Calculated properties

PBE+D3(BJ) gives an ultrathin sheet of BiSbSeTe2 [C2/m] (2-layer) an average nearest-neighbor distance of 2.990 Å, a vertical height h between the lowest and highest atoms of 17.08 Å and a mean interlayer distance of 9.914 Å.
SevenNet-l3i5 (machine-learned potential) gives PtCdPb [P4/nmm] a K0 of 72 GPa.